amorphous In-Zn mixed oxide with a molar In-to-Zn ratio of 1:5, Zn atom (bonded to 4 O; to 5 O without the defect; 2.56 Å from the defect) at an O vacancy holding two H (charge 0; as two H on metals; the missing O was bonded to 4 Zn; nearest metals Zn at 1.7 Å, Zn at 2.0 Å, Zn at 2.1 Å, Zn at 2.6 Å and In at 3.1 Å) / r2SCAN (remark: not checked against measurements; a learned potential made the glass; with the core hole its sign may differ) / Zn 1s binding energy shift in the initial-state approximation, relative to the Zn mean in the pristine film 0.26 eV / initial-state Zn 1s core-level binding energy shift relative to the same atom in the defect-free structure 0.24 eV
amorphous Ga-Zn mixed oxide with a molar Ga-to-Zn ratio of 1:1, Zn atom (bonded to 5 O; to 4 O without the defect; 2.54 Å from the defect) at an O vacancy holding two H (charge +2; as one H on metal and a hydroxyl; the missing O was bonded to 2 Ga and 1 Zn; nearest metals Ga at 1.9 Å, Ga at 1.9 Å, Ga at 3.5 Å, Zn at 3.8 Å and Ga at 3.8 Å) / r2SCAN (remark: not checked against measurements; a learned potential made the glass; includes a lasting rearrangement of the glass; without the cell's charged background, about 0.2 eV higher per unit of positive charge; with the core hole its sign may differ) / Zn 1s binding energy shift in the initial-state approximation, relative to the Zn mean in the pristine film 0.37 eV / initial-state Zn 1s core-level binding energy shift relative to the same atom in the defect-free structure 0.41 eV
amorphous 1:1:2 indium-gallium-zinc oxide, Zn atom (bonded to 4 O; 3.57 Å from the defect) at an O vacancy holding one H (charge -1; as H on metal; the missing O was bonded to 1 In, 1 Ga and 2 Zn; nearest metals In at 2.0 Å, Zn at 2.0 Å, Zn at 2.1 Å, Ga at 2.2 Å and Zn at 3.4 Å) / r2SCAN (remark: not checked against measurements; a learned potential made the glass; metals trap two of the electrons, and in HSE06 such forms are almost never as stable as charge +1; without the cell's charged background, about 0.2 eV higher per unit of positive charge; with the core hole its sign may differ) / Zn 1s binding energy shift in the initial-state approximation, relative to the Zn mean in the pristine film -0.14 eV / initial-state Zn 1s core-level binding energy shift relative to the same atom in the defect-free structure 0.07 eV
amorphous Ga-Zn mixed oxide with a molar Ga-to-Zn ratio of 1:2, Zn atom (bonded to 4 O; 3.54 Å from the defect) at an O vacancy (charge 0; the missing O was bonded to 1 Ga and 3 Zn; nearest metals Zn at 1.7 Å, Zn at 1.8 Å, Zn at 1.9 Å, Ga at 3.0 Å and Zn at 3.2 Å) / r2SCAN (remark: not checked against measurements; a learned potential made the glass; includes a lasting rearrangement of the glass; with the core hole its sign may differ) / Zn 1s binding energy shift in the initial-state approximation, relative to the Zn mean in the pristine film -0.13 eV / initial-state Zn 1s core-level binding energy shift relative to the same atom in the defect-free structure -0.15 eV
amorphous Ga-Zn mixed oxide with a molar Ga-to-Zn ratio of 2:1, Zn atom (bonded to 4 O; 3.51 Å from the defect) at interstitial H (charge -1; as H on metal; nearest metals Ga at 1.5 Å, Ga at 3.3 Å, Zn at 3.3 Å, Ga at 3.3 Å and Ga at 3.4 Å) / r2SCAN (remark: not checked against measurements; a learned potential made the glass; usually not the lowest form at this charge; includes a lasting rearrangement of the glass; without the cell's charged background, about 0.2 eV higher per unit of positive charge; with the core hole its sign may differ) / Zn 1s binding energy shift in the initial-state approximation, relative to the Zn mean in the pristine film -0.07 eV / initial-state Zn 1s core-level binding energy shift relative to the same atom in the defect-free structure -0.07 eV
amorphous 1:2:1 indium-gallium-zinc oxide, Zn atom (bonded to 5 O; 3.37 Å from the defect) at interstitial H (charge -1; as H on metal; nearest metals Ga at 1.6 Å, Zn at 2.2 Å, Zn at 2.6 Å, Ga at 3.1 Å and Ga at 3.2 Å) / r2SCAN (remark: not checked against measurements; a learned potential made the glass; usually not the lowest form at this charge; includes a lasting rearrangement of the glass; without the cell's charged background, about 0.2 eV higher per unit of positive charge; with the core hole its sign may differ) / Zn 1s binding energy shift in the initial-state approximation, relative to the Zn mean in the pristine film -0.57 eV / initial-state Zn 1s core-level binding energy shift relative to the same atom in the defect-free structure -0.46 eV
amorphous In-Zn mixed oxide with a molar In-to-Zn ratio of 1:1, Zn atom (neighbours O at 1.88, 1.90 and 1.91 Å; nearest metal Zn at 2.70 Å; 2.88 Å from the defect) at interstitial H (charge +1; as a hydroxyl; nearest metals Zn at 2.5 Å, Zn at 2.5 Å, In at 2.6 Å, Zn at 2.9 Å and Zn at 2.9 Å) / r2SCAN (remark: not checked against measurements; a learned potential made the glass; without the cell's charged background, about 0.2 eV higher per unit of positive charge; with the core hole its sign may differ) / Zn 1s binding energy shift in the initial-state approximation, relative to the Zn mean in the pristine film 1.00 eV / initial-state Zn 1s core-level binding energy shift relative to the same atom in the defect-free structure 0.41 eV
amorphous 1:3:6 indium-gallium-zinc oxide, Zn atom (bonded to 5 O; 3.50 Å from the defect) at interstitial H (charge -1; as a hydroxyl; nearest metals Zn at 2.3 Å, Zn at 2.3 Å, Zn at 2.6 Å, Zn at 2.7 Å and In at 2.8 Å) / r2SCAN (remark: not checked against measurements; a learned potential made the glass; metals trap two of the electrons, and in HSE06 such forms are almost never as stable as charge +1; without the cell's charged background, about 0.2 eV higher per unit of positive charge; with the core hole its sign may differ) / Zn 1s binding energy shift in the initial-state approximation, relative to the Zn mean in the pristine film -0.03 eV / initial-state Zn 1s core-level binding energy shift relative to the same atom in the defect-free structure 0.09 eV
amorphous In-Zn mixed oxide with a molar In-to-Zn ratio of 1:2, Zn atom (bonded to 4 O; 2.92 Å from the defect) at an O vacancy (charge +2; the missing O was bonded to 1 In and 3 Zn; nearest metals Zn at 2.1 Å, Zn at 2.3 Å, In at 2.6 Å, Zn at 2.9 Å and Zn at 2.9 Å) / r2SCAN (remark: not checked against measurements; a learned potential made the glass; without the cell's charged background, about 0.2 eV higher per unit of positive charge; with the core hole its sign may differ) / Zn 1s binding energy shift in the initial-state approximation, relative to the Zn mean in the pristine film 0.05 eV / initial-state Zn 1s core-level binding energy shift relative to the same atom in the defect-free structure -0.01 eV
amorphous Ga-Zn oxide (Ga:Zn = 1:5), Zn atom (bonded to 4 O; 2.55 Å from the defect) at interstitial H (charge +1; as a hydroxyl; nearest metals Zn at 2.5 Å, Ga at 2.5 Å, Zn at 2.5 Å, Zn at 2.6 Å and Zn at 2.7 Å) / r2SCAN (remark: not checked against measurements; a learned potential made the glass; without the cell's charged background, about 0.2 eV higher per unit of positive charge; with the core hole its sign may differ) / Zn 1s binding energy shift in the initial-state approximation, relative to the Zn mean in the pristine film 0.06 eV / initial-state Zn 1s core-level binding energy shift relative to the same atom in the defect-free structure 0.21 eV
amorphous In-Ga-Zn oxide (In:Ga:Zn = 2:1:3), Zn atom (bonded to 4 O; 4.00 Å from the defect) at an O vacancy (charge 0; the missing O was bonded to 1 In and 2 Zn; nearest metals Zn at 1.2 Å, In at 1.8 Å, Zn at 2.5 Å, Zn at 3.3 Å and Zn at 3.3 Å) / r2SCAN (remark: not checked against measurements; a learned potential made the glass; with the core hole its sign may differ) / Zn 1s binding energy shift in the initial-state approximation, relative to the Zn mean in the pristine film -0.37 eV / initial-state Zn 1s core-level binding energy shift relative to the same atom in the defect-free structure 0.06 eV
amorphous In-Zn mixed oxide with a molar In-to-Zn ratio of 1:3, Zn atom (with a share of the trapped electrons; neighbours O at 1.98, 1.98 and 2.00 Å; nearest metal In at 2.82 Å; 3.89 Å from the defect) at interstitial H (charge -1; as a hydroxyl; nearest metals Zn at 2.4 Å, Zn at 2.7 Å, Zn at 2.7 Å, In at 2.8 Å and In at 2.9 Å) / r2SCAN (remark: not checked against measurements; a learned potential made the glass; it may ionize in a larger cell; metals trap two of the electrons, and in HSE06 such forms are almost never as stable as charge +1; includes a lasting rearrangement of the glass; without the cell's charged background, about 0.2 eV higher per unit of positive charge; with the core hole its sign may differ) / Zn 1s binding energy shift in the initial-state approximation, relative to the Zn mean in the pristine film 0.55 eV / initial-state Zn 1s core-level binding energy shift relative to the same atom in the defect-free structure 0.83 eV
amorphous 1:4:1 indium-gallium-zinc oxide, Zn atom (neighbours O at 2.02, 2.03, 2.06, 2.07 and 2.14 Å; nearest metal Ga at 2.72 Å), defect-free, melt-quenched sample 5 / r2SCAN (remark: not checked against measurements; a learned potential made the glass) / Zn 1s binding energy shift in the initial-state approximation, relative to the Zn mean in the pristine film -0.41 eV
InGaZnO₄ quenched into the amorphous state at 270 K ps⁻¹, Zn atom (bonded to 4 O; 3.59 Å from the defect) at an O vacancy (charge +2; the missing O was bonded to 1 In, 1 Ga and 1 Zn; nearest metals Zn at 1.9 Å, In at 2.2 Å, Zn at 2.5 Å, Ga at 3.1 Å and Zn at 3.4 Å) / r2SCAN (remark: not checked against measurements; a learned potential made the glass; includes a lasting rearrangement of the glass; without the cell's charged background, about 0.2 eV higher per unit of positive charge; with the core hole its sign may differ) / Zn 1s binding energy shift in the initial-state approximation, relative to the Zn mean in the pristine film 0.30 eV / initial-state Zn 1s core-level binding energy shift relative to the same atom in the defect-free structure 0.28 eV
amorphous In-Ga-Zn oxide (In:Ga:Zn = 2:3:1), Zn atom (bonded to 5 O; 3.92 Å from the defect) at an O vacancy (charge 0; the missing O was bonded to 1 In and 2 Ga; nearest metals Ga at 1.5 Å, In at 1.9 Å, Ga at 2.4 Å, Ga at 3.3 Å and Ga at 3.7 Å) / r2SCAN (remark: not checked against measurements; a learned potential made the glass; with the core hole its sign may differ) / Zn 1s binding energy shift in the initial-state approximation, relative to the Zn mean in the pristine film -0.23 eV / initial-state Zn 1s core-level binding energy shift relative to the same atom in the defect-free structure -0.06 eV
amorphous In-Ga-Zn oxide (In:Ga:Zn = 1:1:4), Zn atom (bonded to 4 O; 3.20 Å from the defect) at interstitial H (charge +1; as a hydroxyl; nearest metals Zn at 2.3 Å, Ga at 2.6 Å, Ga at 2.7 Å, In at 2.9 Å and Zn at 2.9 Å) / r2SCAN (remark: not checked against measurements; a learned potential made the glass; without the cell's charged background, about 0.2 eV higher per unit of positive charge; with the core hole its sign may differ) / Zn 1s binding energy shift in the initial-state approximation, relative to the Zn mean in the pristine film 0.45 eV / initial-state Zn 1s core-level binding energy shift relative to the same atom in the defect-free structure 0.07 eV